DFT results

r²SCAN+SOC run on NiAlS2 (I-42d, No. 122), nickel-site platinum, dopant: Pt, 25% (remark: doubtful: the cells may differ in a second way, such as a distortion that only some of them made, so their differences needn't come from the stated change) finished: density of states within about 0.4 eV of the Fermi level = 0.252 states/eV per atom, largest spin moment on one atom = 1.033 μB
r²SCAN run on FeCo2Ga (Fm-3m), Sn substituting for Ga, 1 in 8 finished: density of states within about 0.4 eV of the Fermi level = 0.418 states/eV per atom, spin polarisation near the Fermi level = -13.82 %, net spin moment of the cell = 41.75 μB, largest spin moment on one atom = 3.001 μB
HSE06 run on hexagonal zirconium monoxide (P-62m, No. 189), zirconium-site scandium (6-fold site), dopant: Sc, 5.56% finished: density of states within about 0.4 eV of the Fermi level = 0.086 states/eV per atom
SG4 run on LaY2Cu2Al7 (C2/m, No. 12) finished: density of states within about 0.4 eV of the Fermi level = 0.410 states/eV per atom
r²SCAN run on PtTe (R-3m, No. 166), platinum-site germanium, substitution level 1/14 finished: density of states within about 0.4 eV of the Fermi level = 0.449 states/eV per atom
r²SCAN+D3(BJ)-ATM+SOC run on In3Ga3As2Sb4 (C222) finished: density of states within about 0.4 eV of the Fermi level = 0.374 states/eV per atom
optB86b-vdW run on Nb6RhAu (Pm-3, No. 200) finished: density of states within about 0.4 eV of the Fermi level = 1.036 states/eV per atom
HSE06 run on famatinite-type Cu3AsSe4, arsenic-site silver, substitution level 1/4 finished: density of states within about 0.4 eV of the Fermi level = 0.286 states/eV per atom